Computed values

Zr incorporated on the Al sublattice neighboring H in an interstitial position in aluminium nitride (charge +1, spin 1/2, about Cs symmetry, nucleus: N with 3 Al at 1.90 to 1.92 Å and 1 Zr at 2.09 Å, 2.19 Å from the atom with the most spin) was studied in HSE06 (remark: this charge is never the stable one), where its a_iso(¹⁴N) equals 6.63 MHz, its axial part b of the ¹⁴N hyperfine interaction (A∥ = a_iso + 2b) equals 2.99 MHz, its ¹⁴N quadrupole coupling constant e²qQ/h equals -0.79 MHz, its quadrupolar asymmetry parameter ηQ equals 0.08, its atomic spin population (Voronoi partitioning) equals 0.051 electrons and its spin-up minus spin-down s occupation in the atom's PAW sphere equals 0.003 electrons.

Mo in an interstitial position in gallium(III) nitride (charge +1, spin 1/2, about C3v symmetry, nucleus: N with 4 Ga at 1.92 to 2.20 Å and 1 Mo at 2.25 Å, 2.25 Å from the atom with the most spin, mean of 3 alike) was studied in DD-PBE0 on HSE06 geometries, where its a_iso(¹⁴N) equals 1.14 MHz, its axial part b of the ¹⁴N hyperfine interaction (A∥ = a_iso + 2b) equals 2.22 MHz, its ¹⁴N quadrupole coupling constant e²qQ/h equals 0.70 MHz and its atomic spin population (Voronoi partitioning) equals 0.047 electrons.